Simulation summary

B-decorated Σ5(001) twist GB in fcc-Cu, interstitial solute, 1.56×10¹⁴ atoms/cm² | r2SCAN (remark: the solute changed the boundary's structure) | shortest B-Cu distance 2.12 Å | Bader charge of the B solute -0.39 e | expansion normal to the boundary, relative to the clean one 0.05 Å